Calculated properties

TaNi7 (space group P-6m2), (10-11) surface
functional: r2SCAN
surface energy per unit area: 2.58 J/m²

Cs3GeSe3 (space group C2/c), (111) surface
functional: r2SCAN+rVV10
surface energy per unit area: 0.30 J/m²

Ba1 Cu1 O2 (space group Cmcm), (221) face
functional: r2SCAN
surface energy per unit area: 0.81 J/m²

TiP-type HfP, (10-10) face
functional: r2SCAN
surface energy per unit area: 1.45 J/m²

Cu1 Ni1 Zn2 (space group P4/mmm), (103) face, spin polarization neglected
functional: r2SCAN
remark: perhaps lowered by a distortion
surface energy per unit area: 1.46 J/m²

Co3 Ga2 Gd1 (space group P6/mmm), (21-31) face
functional: r2SCAN
surface energy per unit area: 1.59 J/m²

ZrFeCo (space group Imma), (211) surface
functional: r2SCAN
surface energy per unit area: 2.26 J/m²

Al5 Na1 O12 Ti2 (space group Pbam), (010) face
functional: r2SCAN
surface energy per unit area: 1.21 J/m²

ScIr2In (space group P4/mmm), (100) surface
functional: r2SCAN
surface energy per unit area: 2.05 J/m²

C1 Ge3 Zr5 (space group P6_3/mcm), (10-10) face
functional: r2SCAN
surface energy per unit area: 1.74 J/m²

Hg3 La2 O6 (space group R-3c), (11-20) face
functional: r2SCAN
surface energy per unit area: 0.47 J/m²

In3 Si1 Zr5 (space group P6_3/mcm), (11-20) face
functional: r2SCAN+rVV10
surface energy per unit area: 1.83 J/m²

Lu3 Tl1 (space group P6_3/mmc), (30-31) face
functional: r2SCAN
surface energy per unit area: 1.06 J/m²

TaRu5 (space group P-62m), (11-21) surface
functional: r2SCAN
surface energy per unit area: 2.87 J/m²

ScAu2In (space group Fm-3m), (331) surface
functional: r2SCAN
surface energy per unit area: 1.09 J/m²

ordered InAs0.25P0.75 (space group P-43m), (110) face
functional: r2SCAN
surface energy per unit area: 0.68 J/m²